DFT (r2SCAN) run on antipolar orthorhombic (Pbca) ZrO2 with Y on 6.25% of the cation sites, compensating vacancies on 1.56% of the O sites and uncompensated vacancies on 1.56% of the O sites, stress-free, one quasi-random Zr30Y2O62 cell (remark: not checked against measurements) finished: shortest edge of the pseudocubic cell = 5.061 Å, middle edge of the pseudocubic cell = 5.118 Å, longest edge of the pseudocubic cell = 5.276 Å
RPBE//rev-vdW-DF2 run on the reaction MoO2(acac)2* + O* → MoO2(acac)* + CH3C(O)2CHC(CH3)O* on Mo(110), acac: acetylacetonate (remark: this method puts whole depositions too far uphill) finished: reaction energy (each species adsorbed separately) = 0.94 eV
rev-vdW-DF2//r2SCAN+rVV10 run on β-phase Si3N4 (0001) surface functionalized with OH at 6.0 groups/nm² and NH at 6.0 groups/nm², etch step (*N)2SiF2 + H2O(g) → (*N)SiF2(OH) + *NH (H2O breaking the Si-N back bond; once the site has reacted with 1 HF; the site also has a dative bond to *NH2), 1.50 nm² cell (remark: r2SCAN+rVV10 missed its lab check on barriers; the surface is metastable, as it has a lower form) finished: activation barrier (from the adsorbed state) = 1.04 eV, transition-state energy (relative to the separated reactants) = 0.25 eV, reverse barrier (from an intermediate) = 0.29 eV
DFT (r2SCAN) run on InGaZnO4 in the amorphous phase, O atom (bonded to 1 In, 2 Ga and 1 Zn; 2.70 Å from the defect) at interstitial H (charge -1; as H on metal; nearest metals Ga at 1.6 Å, Zn at 1.8 Å, Ga at 2.9 Å, In at 3.0 Å and Ga at 3.2 Å) (remark: such values missed their lab check; a learned potential made the glass; usually not the lowest form at this charge) finished: quadrupole coupling C_Q of ¹⁷O = -2.56 MHz, field-gradient asymmetry η = 0.56
PBEsol + non-self-consistent spin-orbit coupling on rescaled r2SCAN geometries run on Ta (Im-3m), free-standing 0.48 nm thick (111) film, 5 atomic layers, 300 K, current along [1-21] (remark: not checked against measurements; functionals differ widely on its moments) finished: ballistic conductance per width = 4.11 G₀/nm, ballistic conductance per cross-sectional area = 0.672 ×10¹⁵ S/m², ratio to the bulk's ballistic conductance per area = 0.369, ratio to the bulk's conductivity (at the same constant relaxation time) = 0.210
DFT (r2SCAN) run on amorphous In-Ga-Zn-O (In:Ga:Zn = 2:1:2), O atom (bonded to 3 In and 1 Ga; 2.97 Å from the defect) at interstitial H (charge -1; as a hydroxyl; nearest metals Zn at 2.4 Å, In at 2.5 Å, Zn at 2.7 Å, Zn at 2.7 Å and In at 2.9 Å) (remark: not checked against measurements; a learned potential made the glass; metals trap two of the electrons, and in HSE06 such forms are almost never as stable as charge +1; includes a lasting rearrangement of the glass; without the cell's charged background, about 0.2 eV higher per unit of positive charge; with the core hole its sign may differ) finished: initial-state O 1s binding-energy shift (relative to its element's mean in the defect-free film) = 0.28 eV, initial-state O 1s binding-energy shift (relative to the same atom without the defect) = 0.10 eV
PBE0-D3(BJ)//ωB97X-D3(BJ) run on gaseous Sn(NMe2)4, name: tetrakis(dimethylamido)tin (TDMASn) (remark: not checked against measurements) finished: vertical ionization energy = 7.22 eV, adiabatic ionization energy = 6.89 eV, adiabatic electron affinity = 0.37 eV, anion vertical detachment energy = 1.49 eV
B2GP-PLYP-D3(BJ)//ωB97X-D3(BJ) run on gaseous Ni(C2H4)(CO)3, name: tricarbonyl(ethylene)nickel (remark: not checked against measurements; the double hybrid and the other functionals disagree) finished: vertical ionization energy = 9.77 eV, adiabatic ionization energy = 9.51 eV
r2SCAN with HSE06 band edges run on anatase (titanium dioxide), Ca-for-Ti substitution (remark: a charge may not be stable; the host's gap is unsure; the carriers probably lie mostly on the host's atoms) finished: transition level above valence band (+2/-2) = 0.97 eV, transition level below conduction band (+2/-2) = 2.66 eV
hybrid DFT (HSE06) run on rhombohedral molybdenum disulfide, Si-for-S substitution, on the 3a site with 3 Mo neighbours at a mean 2.40 Å (remark: a lower state may be missing) finished: emission width at 300 K (electron capture at charge 0) = 0.21 eV
hybrid DFT (HSE06) run on tetragonal (P42/nmc) ZrO2 with Bi on 18.8% of the cation sites and compensating vacancies on 4.69% of the O sites, stress-free, one quasi-random Zr26Bi6O61 cell (remark: not checked against measurements; the tetragonal cell is distorted, and is tetragonal only on average) finished: computed band gap (counting any defect levels) = 4.5 eV
rev-vdW-DF2//r2SCAN+rVV10 run on Si(110):H, one H on each top Si atom, after substituting F for 9.6 H per nm², reaction H(surface) + HF(g) → F(surface) + H2(g), 1.25 nm² cell (remark: r2SCAN+rVV10 missed its lab check on metals) finished: mean reaction energy (from zero up to this coverage) = -0.91 eV, mean reaction energy (from 7.2 per nm² up to this coverage) = -0.83 eV
transition-state theory on optB88-vdW//r2SCAN+rVV10 run on bare Ru(0001), reaction RuCp2 → C10H9Ru* + H* (by C-H scission; RuCp2 = bis(cyclopentadienyl)ruthenium) at a full inhibitor layer of 3-hexyne (bound by hexyne → C6H9* + ½ H2; 3.2 per nm²), 1.57 nm² cell, gas at 10 Pa (remark: not checked against measurements; a higher saddle may lie on the way; assumes that the H is carried off; the inhibitors move aside, over an unknown barrier; with estimated vibrations) finished: log10 of the net rate per site in s⁻¹, ignoring competing reactions (150 °C) = -26.4, log10 of the net rate per site in s⁻¹, ignoring competing reactions (250 °C) = -21.4, log10 of the net rate per site in s⁻¹, ignoring competing reactions (350 °C) = -18.0
ωB97M-V//ωB97X-D3(BJ) run on gaseous RuOBr2, name: dibromooxoruthenium (remark: a ground state's spin is unsure) finished: change in the cation's energy on relaxing from the neutral's geometry = -0.08 eV, change in the anion's energy on relaxing from the neutral's geometry = -0.28 eV
DFT (r2SCAN) run on AlN in the NaCl (B1) structure containing 16.7% indium on the metal sites, stress-free, one quasi-random Al40In8N48 cell (remark: not checked against measurements) finished: lattice constant a = 4.168 Å
r2SCAN+rVV10 run on bare TiN(100), MoCl5 adsorbed on a full inhibitor layer of 1,3-dimethylimidazol-2-ylidene (bound by IMe → C5H7N2* + ½ H2; 3.4 per nm²), less one molecule per cell,, 1.78 nm² cell (remark: its electronic state is in doubt) finished: shortest distance from the molecule's Cl to the surface's Ti = 2.42 Å, height of the precursor's Mo above the undisturbed layer's top heavy atom = -2.3 Å, net Bader charge of the adsorbed molecule = -1.71 e
r2SCAN molecular dynamics run on bare Pt(111), one impact of a neutral 6.8 eV Xe atom, incident at 30° from the normal, on a line that passes 0.41 Å from Pt at the top and 0.81 Å from Pt 2.3 Å below the top, slab at 0 K, depths below the host's highest atom, negative above it (remark: one trajectory, not a mean) finished: distance from the projectile to its nearest atom (at 1.3 fs) = 4.46 Å, distance from the projectile to its nearest atom (at 24 fs) = 3.92 Å, distance from the projectile to its nearest atom (at 44.4 fs) = 3.49 Å, distance from the projectile to its nearest atom (at 65 fs) = 2.88 Å, distance from the projectile to its nearest atom (at 86.5 fs) = 2.26 Å, distance from the projectile to its nearest atom (at 101.9 fs) = 2.06 Å
DD-RSH-CAM run on A-lanthanum oxide, interstitial Cl (remark: this charge state isn't settled) finished: distance from the Cl atom to its nearest neighbour, O (charge -1) = 2.67 Å
PBE0-D3(BJ)//ωB97X-D3(BJ) run on the gas-phase dissociation MgH(NH2) → Mg(NH2) + H (remark: not checked against measurements) finished: bond dissociation energy at 0 K = 2.80 eV
DFT (r2SCAN) run on amorphous Ga-Zn oxide (Ga:Zn = 1:2), O atom (bonded to 1 Ga and 2 Zn at 1.83 to 1.97 Å), defect-free, quenched sample 1 (remark: such values missed their lab check; a learned potential made the glass) finished: quadrupole coupling C_Q of ¹⁷O = 3.77 MHz, field-gradient asymmetry η = 0.65
hybrid DFT (HSE06) run on Ce-doped polar orthorhombic ZrO2 (Pca2₁) with Ce on 18.8% of cation sites, stress-free, one quasi-random Zr26Ce6O64 cell finished: mean static permittivity (at fixed strain) = 30.2, static permittivity along the long axis a (at fixed strain) = 23.4, static permittivity along b (at fixed strain) = 30.2, static permittivity along the polar axis c (at fixed strain) = 37.0
HSE06 on r2SCAN+rVV10 geometries run on HfO2 in the polar orthorhombic phase (space group Pca2_1, No. 29) with uncompensated V_O on 1.56% of O sites, clamped to the polar phase's (001) plane at +2% biaxial strain, in its own lowest orientation, Hf32O63 cell (remark: not checked against measurements) finished: energy relative to the polar Pca21 film = -9.0 meV per formula unit
rev-vdW-DF2 run on AlHI2(ads) → AlI2(ads) + H(ads) on Al-terminated θ-phase CuAl2(001) (remark: this method missed its lab check) finished: activation barrier from the adsorbed reactant = 0.50 eV, energy of the transition state relative to the gas-phase reactant = -1.53 eV
rev-vdW-DF2//r2SCAN+rVV10 run on methylated amorphous SiO2 with 2.8 × 10¹⁴ Si-CH3/cm² and 1.4 × 10¹⁴ OH/cm² (SiOCH model), reaction O-H* + Si2H6 → O-SiH3* + SiH4, 1.45 nm² cell (remark: not checked against measurements; one patch of a glass that a learned potential made; the slab may have a lower form) finished: reaction energy (from the separated reactants to the adsorbed products) = -1.16 eV, reaction energy (from the separated reactants to the separated products) = -1.06 eV, desorption energy of the gaseous product = 0.10 eV